HSE06 predicts that scandium at a substitutional site in diamond cubic Si (No. 227) (charge 0, spin 1/2, about Cs symmetry, nucleus: Si with 4 Si at 2.35 to 2.36 Å, 7.17 Å from the atom with the most spin, mean of 2 alike) (remark: sensitive to the k-mesh; the isotropic part lacks core polarization) has a principal ²⁹Si hyperfine value (smallest in size) of -2.22 MHz, a principal ²⁹Si hyperfine value (middle in size) of -2.43 MHz and a principal ²⁹Si hyperfine value (largest in size) of -5.88 MHz.